Calculated properties

| Compound | Case | Functional | Remark | log10 of the W(110)/SiO2 uptake rate ratio at 150 °C | log10 of the W(110)/SiO2 uptake rate ratio at 250 °C | log10 of the W(110)/SiO2 uptake rate ratio at 350 °C |
|---|---|---|---|---|---|---|
| bare W(110) surface relative to amorphous SiO2 with 4.1 OH nm⁻² | initial uptake of tetraisopropoxohafnium with no inhibitor, precursor gas at 10 Pa | transition-state theory on optB88-vdW//r2SCAN+rVV10 (no better than guessing on published processes) | r2SCAN+rVV10 missed its lab check on sticking probabilities; first steps on ideal surfaces, not a film's selectivity; one patch of a glass that a learned potential made; the slab has a lower form; this approach missed its lab check on selectivity; uptake on W(110) may be too high | 0.0 | 0.0 | 0.0 |